{"formula": "diamond cubic Si", "sg": "No. 227", "case": "complex of an interstitial O atom and a substitutional Zn dopant, charge -1, spin 1/2, about Cs symmetry, nucleus: Si with 4 Si at 2.35 to 2.36 Å, 7.27 Å from the atom with the most spin", "xc": "r2SCAN on HSE06 geometries", "remark": "the isotropic part lacks core polarization", "isotropic part of the ²⁹Si hyperfine tensor [MHz]": -35.9, "anisotropic ²⁹Si hyperfine constant b (A∥ = a + 2b) [MHz]": -3.65}